{"formula": "germanium dioxide (GeO2)", "sg": "I4/m", "xc": "B3LYP", "theoretical band gap [eV]": 4.89, "lab value": "GeO2 (amorphous): optical gap 5.6 eV (absorption edge, fused glass)"}
{"formula": "bismuth vanadate (BiVO4)", "sg": "R3m", "xc": "DD-r²SCANH with spin-orbit coupling", "theoretical band gap [eV]": 4.51}
{"formula": "MnCaNI", "sg": "Pmmn", "xc": "HSE06 hybrid DFT", "theoretical band gap [eV]": 1.66}
{"formula": "VBaCsO4", "sg": "Pnma", "xc": "HSE06 hybrid DFT", "theoretical band gap [eV]": 5.65}
{"formula": "(SF3)(BF4)", "sg": "R3", "xc": "HSEsol", "theoretical band gap [eV]": 8.02}
{"formula": "Co3GeSi5", "sg": "P-3m1", "xc": "r2SCAN meta-GGA", "theoretical band gap [eV]": 0.00}
{"formula": "ordered BeTe0.5Se0.5", "sg": "I-42d", "xc": "DD-RSH-CAM with spin-orbit coupling", "theoretical band gap [eV]": 3.05}
{"formula": "Sr2Al2TiGeO6(BO3)2", "sg": "P-3", "xc": "r2SCAN meta-GGA", "theoretical band gap [eV]": 3.08}